Calculated properties

Within SevenNet-0 (machine-learned potential), the (11-20) surface of wurtzite HgTe (P63mc) (9.2 Å film) is found to have a specific surface energy of 0.0 J/m2.

Within r2SCAN meta-GGA, Au5CuSn6 (R-3) is found to have a cell parameter a of 7.509 Å, a unit-cell parameter c of 16.44 Å, a crystal density of 10.93 g/cc, an average nearest-neighbor distance of 2.751 Å and an average distance between Au and its 8 nearest neighbours of 2.839 Å.

A 2D sheet of ordered Hf0.5Zr0.5Se3 (Pm) (2-layer-thick film) was studied in PBE+D3(BJ), where its cleavage energy equals 0.5 J/m2.

A neutral O vacancy (site 6 of 8) in Mg3In2SiO8 (P1) (28-atom cell, from the pure elements) was studied in MACE-MPA-0+D3(BJ) (machine-learned potential), where its formation enthalpy equals 5.4 eV.

A (001)-oriented surface of indium metal (Fm-3m) (t_film = 9.2 Å) was studied in DFT (PBE), where its work function Φ equals 4.0 eV. Measurements on In (tetragonal, I4/mmm) find a work function of 4.12 eV.

Within r²SCAN+D3(BJ)-ATM, the (001) surface of AlTaO4 (C2/m) (18.4 Å film) is found to have an ionization potential (IP) of 7.2 eV.

ordered ZrS0.5SeTe0.5 (Pm) was studied in DFT-LDA (remark: doubtful: it includes the strain energy of another functional's geometry), where its E_f equals -1.3 eV/atom.

The H_i (q = 0) defect in digold trioxide (Fdd2) (supercell of 30 atoms, under gold-rich conditions) was studied in AM05 (remark: doubtful: it includes the strain energy of another functional's geometry), where its formation enthalpy equals -0.5 eV.

A neutral Al vacancy in InAlO3 (P63/mmc) (30-atom cell) was studied in DFT (PBEsol), where its mean radial displacement of the defect's first coordination shell (positive outward) equals 0.196 Å and its maximum atomic displacement in the host lattice equals 0.250 Å.

Within MACE-MPA-0 (machine-learned potential), a (110)-oriented surface of NiPdSi2 (Pmm2) (t_film = 4.6 Å) is found to have a specific surface energy of 0.8 J/m2.

Within PBE+D3(BJ), a 2D sheet of GaSb3Se4Te2 (Cm) (2-layer-thick film) (remark: doubtful) is found to have an E_vac − E_CBM of 4.2 eV.

A (10-10)-oriented surface of NiAs-type titanium(II) sulfide (t_film = 11.3 Å) was studied in revPBE (remark: doubtful: it includes the strain energy of another functional's geometry), where its specific surface energy equals 0.9 J/m2.